Simulation summary

Co substitution for Ir at the coincidence-lattice interface between IrAl(110) and O-terminated α-quartz SiO2(0001), most favorable segregation site, 1 solute per 1.27 nm², supercell with 10:6 surface cells, rotation angle 0°, in-plane strains in SiO2 of 1.4% and -0.6% by r2SCAN (remark: an idealized interface, with no sites tried inside the SiO2; the partner has distorted; the host has moments that may be an artifact) → smallest Co-Ir spacing around the Co solute 2.58 angstrom, smallest Co-Al spacing around the Co solute 2.84 angstrom, Bader charge of the Co solute 0.47 e, Hirshfeld spin moment of the Co solute 2.15 μ_B, site volume of the Co solute from Voronoi tessellation 17.7 Å³